compound	system	functional	remark	core-level O 1s binding-energy shift (relative to its element's mean in the defect-free film) [eV]
reduced-density amorphous InGaZnO4 (ρ = 5.24 g cm⁻³)	O atom (neighbours Ga at 1.82 Å (which has 3 O), Zn at 1.92 Å (4 O), Ga at 1.95 Å (5 O); 2.71 Å from the defect) at interstitial H (charge -1; as H on metal; nearest metals Ga at 1.6 Å, Zn at 1.8 Å, Ga at 3.0 Å, Zn at 3.2 Å and Ga at 3.3 Å)	HSE06 ΔSCF on r²SCAN geometries	not checked against measurements; a learned potential made the glass; usually not the lowest form at this charge; without the cell's charged background, about 0.2 eV higher per unit of positive charge	-0.12